DFT results

chromium niobium oxide (CrNbO$_4$) in P2/c, monoclinic by r2SCAN+U shifted to the HSE06 gap → b-axis refractive index at 589 nm 2.32, real part of the refractive index at 589 nm with the electric field 13° off the a axis 2.41, refractive index at 589 nm at 14° to the c axis 2.44
SrPdAuGa$_2$ intermetallic in P4/nmm, tetragonal by r²SCAN → L* (CIELAB colour) 89, a* -3, color parameter b* 5, CIELAB chroma C* 5
C$_3$H$_{10}$CdCl$_3$N in Pnma, orthorhombic by HSE06 → computed band gap 5.8 eV
YScIr in Pnma by r²SCAN → real dielectric function ε$_1$(633 nm) 2.7, imaginary part of the dielectric constant at a wavelength of 633 nm 16